{"formula": "perovskite SrZrO3 with 1 Nb for Zr and 1 N for O in 8 formula units", "case": "lowest arrangement found, stress-free, space group P1, pseudocubic axes a ≤ b ≤ c", "xc": "r2SCAN+rVV10", "remark": "not checked against measurements", "lattice parameter a [angstrom]": 4.079, "cell length b [angstrom]": 4.086, "lattice parameter c [angstrom]": 4.115, "V/f.u. [Å^3]": 68.58, "avg. ∠M–X–M (X = anion linking MX₆ octahedra) [degrees]": 156.5, "max. cell-angle deviation from 90° [degrees]": 0.3}
{"formula": "the gas-phase protolysis Ru(C2H5)Cp(CO)2 + CH3OH → Ru(CH3O)Cp(CO)2 + C2H6", "xc": "transition-state theory with Eckart tunneling on ωB97M-V//ωB97X-D3(BJ)", "remark": "this method missed its lab check on rates; part of the path wasn't followed, so the barrier may be higher", "log10 of the reaction efficiency k/k_coll at 100 °C in the high-pressure limit": -26.9, "log10 of the reaction efficiency k/k_coll at 200 °C in the high-pressure limit": -22.6, "log10 of the reaction efficiency k/k_coll at 300 °C in the high-pressure limit": -19.7, "log10 of the reaction efficiency k/k_coll at 400 °C in the high-pressure limit": -17.7}
{"formula": "a-InGaZnO4 surface at a coverage of 6.9 OH/nm²", "case": "band of the Ga-O stretch of O bonded to Ga and Si (one mode per cell) at the reacting site after the step O-SiH2(NHtBu)* + H2O → O-SiH2(OH)* + tBuNH2 (earlier: SiH2(NHtBu)2 binds at O-H and loses NHtBu as tBuNH2), supercell cross-section 1.2 nm²", "xc": "GGA-PBEsol", "remark": "such values missed their lab check in r2SCAN+rVV10; one small patch, and a learned potential made the glass; the product may have lower forms", "harmonic frequency ω [cm-1]": 522}
{"formula": "Ru1 Ti1", "sg": "Pm-3m, no. 221", "case": "vacancy-mediated migration of Pd, substitutional on the Ti site, paired with V_Ti", "xc": "PBEsol on r2SCAN geometries", "remark": "the same calculation in r2SCAN missed its lab check; may not be converged with the cell's size; an upper bound", "Q at fixed vacancy concentration [eV]": 3.07}
{"formula": "O-decorated Σ17 [001](530) symmetric tilt GB of bcc-W", "case": "interstitial segregant, 3.42 atoms/nm² of boundary", "xc": "LAK + Landauer transport", "remark": "the same calculation in r2SCAN missed its lab check on pure metals' clean boundaries; the solute changed the boundary's structure; the functionals differ widely on the added resistance; may not be converged", "increase in resistance-area product over the clean boundary [fΩ m²]": -0.25, "resistance–area product (RA) [fΩ m²]": 1.52, "average electron reflection coefficient [%]": 52.8, "conductance per area from the Landauer formula [×10¹⁵ S/m²]": 0.3462}
{"formula": "a-SiO2 (normal density, bond-switching model)", "case": "reaction Si-O + HBr → Si-Br + H-O of one molecule with one Si-O bond, one typical bond, r = 1.61 Å, θ(Si–O–Si) = 146°, nearest neighbors of attacked Si: 4 O, of leaving O: 2 Si", "xc": "r2SCAN+rVV10", "remark": "not checked against measurements; the glass is a bond-switching model", "pre-reactive complex energy relative to the separated reactants (free molecule and empty glass) [eV]": 1.09}
{"formula": "an O vacancy near the interface of SiO2 on the polar faces of 4H-SiC", "case": "3.1 Å into the amorphous SiO2 from interface 1, the Si face, (0001), of 4H-SiC against SiO2, total charge 0, reaction: Si-Si + a free H atom → Si• + H-Si, or a bridge of H", "xc": "RPBE", "remark": "one path at one site in one model; the reactants have a lower arrangement; not checked against measurements", "E_initial (ref. neutral site + isolated H atom) [eV]": 0.57}
{"formula": "Rh interstitial in a-GeSe2", "case": "charge +1 e, most stable site in each amorphous cell, cell-averaged", "xc": "r²SCAN", "remark": "this method missed its lab check; a learned potential made the glass; the guest binds to a flaw of the glass in some cells", "d_min(Rh–X), X = any neighbouring atom [angstrom]": 2.40}
{"formula": "C1 Ta2", "sg": "P-3m1, no. 164", "case": "vacancy-mediated migration of K, Ta-substitutional, in a pair with V_Ta, rich limits at Δμi = 0 or zero vacancy formation energy, whichever is reached first, without other compounds", "xc": "r²SCAN", "remark": "this method missed its lab check; diffusion in real samples may be far faster", "Ea for diffusion, equilibrium cv, Ta-rich [eV]": 7.48, "Ea for diffusion, equilibrium cv, C-rich [eV]": 6.38}
{"formula": "monolayer MoS2, with one top S in 16 missing", "case": "etch step O2(g) → O (on 1 Mo and 1 S) + O (on 3 Mo) (O2 breaking its O-O bond), 1.40 nm² cell", "xc": "HSE06-D3(BJ)//r2SCAN+rVV10", "remark": "not checked against measurements", "ΔE_ads prior to reaction (< 0 when bound) [eV]": -2.04, "product energy relative to the separated reactants [eV]": -3.63}
{"formula": "reaction of Ta(CH3)3(OH)Cl with H2O to form Ta(CH3)3(OH)2 and HCl in the gas phase", "xc": "PW6B95-D3(BJ)//ωB97X-D3(BJ)", "remark": "the same calculation in ωB97M-V missed its lab check on activation energies", "Δ‡H at 298 K (singlet PES, referenced to separated reactants) [kJ mol⁻¹]": 31.3}
{"formula": "otherwise H-terminated Si(110)", "case": "reaction AsH2C(CH3)3(g) → AsHC(CH3)3* + H* (dissociative adsorption) at two top atoms that face each other across a trough (bare Si and bare Si), periodic surface cell, 1.25 nm²", "xc": "RPBE//r2SCAN+rVV10", "remark": "not checked against measurements", "reaction energy from separated reactants to product [eV]": -1.76}
{"formula": "substitutional Hf on the Si site near the interface of orthorhombic Hf0.5Zr0.5O2(100) on amorphous SiO2", "case": "2.1 Å from interface 2 in a-SiO2, coordinated by 4 O", "xc": "HSE", "remark": "one site in one model; a metastable level; includes a wider rearrangement of the stack; involves a charge at which the stack's own anions bond to each other; not converged with the cell's size; its depth differs with its charge; this method missed its lab check; includes rebonding", "total mass-weighted displacement, +2/+1 [amu^½ Å]": 33.7}
{"formula": "gaseous NbBr2", "case": "name: niobium dibromide", "xc": "binary-encounter-Bethe (BEB) theory on G0W0 levels//ωB97X-D3(BJ)", "remark": "not checked against measurements", "ionization rate constant Kiz for Maxwellian electrons at Te = 2 eV [m³/s]": 7.3e-16, "ionization rate constant Kiz for Maxwellian electrons at Te = 3 eV [m³/s]": 5.1e-15, "ionization rate constant Kiz for Maxwellian electrons at Te = 5 eV [m³/s]": 2.9e-14, "ionization rate constant Kiz for Maxwellian electrons at Te = 10 eV [m³/s]": 1.2e-13}
{"formula": "the transition state of the gas-phase reaction Ru(C2H5)Cp(CO)2 + Si(NH2)4 → Ru(C2H5)(NH2)(CO)2 + Si(NH2)3(cyclo[CHCHCHCHCH])", "case": "singlet path, step 2 of 2; second reactant: a molecular model of an amino group; surface modeled: silicon nitride", "xc": "ωB97X-D3(BJ)", "remark": "another of the model's groups binds in the highest saddle, which may lie too low", "magnitude of the imaginary vibrational frequency [cm-1]": 135, "d(Ru–N) of the additional bond between the reactants [angstrom]": 2.25, "bond order (Mayer) of the additional Ru···N bonding interaction between the reactants": 0.36, "total Hirshfeld charge of the reactant 1 fragment [e]": 0.03}
{"formula": "gaseous Ni(EtCp)(HCOO)", "xc": "r2SCAN-D4//ωB97X-D3(BJ)", "remark": "the singlet is spin-contaminated, so the true gap may be twice this", "energy of the singlet state with respect to the triplet state [kJ mol⁻¹]": 13.1}